Computed values

formula & symmetry & theory & formation energy per N atom by the RPA [eV] \\
\hline
calcium nitride (Ca3N2) & C2/m, No. 12 & derived from the RPA on formation and cohesion (on PBEsol's orbitals) & -1.93 \\
calcium vanadium nitride (Ca3VN3) & Cmcm, No. 63 & derived from the RPA on formation and cohesion (on PBEsol's orbitals) & -2.56 \\